First-principles data

According to r²SCAN on HSE06 geometries, the Sn_Zn–Ag_Zn center in wurtzite OZn (space group P63mc, no. 186) (charge +2, spin 1/2, about C1 symmetry, nucleus: O with 2 Zn at 1.95 to 1.99 Å, 1 Ag at 2.08 Å and 1 Sn at 2.15 Å, 2.08 Å from the atom with the most spin) (remark: in a test radical the isotropic part was over 25% off the all-electron value) has an isotropic ¹⁷O hyperfine constant A_iso of -16.9 MHz and a ¹⁷O dipolar hyperfine coupling T (A∥ = a_iso + 2T) of -14.3 MHz. At the r²SCAN+rVV10 level, wurtzite GaN alloyed with Mg and Si at 16.7% and 16.7% of the cation sites, respectively ((0001) film, in-plane biaxial strain +2%, a single quasi-random Ga32Mg8Si8N48 configuration, best (lowest) unconstrained path found for reversing P in 48 f.u.) shows a volume per cation site (TS) of 23.20 Å3, a c/a at the transition state of 1.593 and a computed bandgap (at the transition state) of 2.1 eV.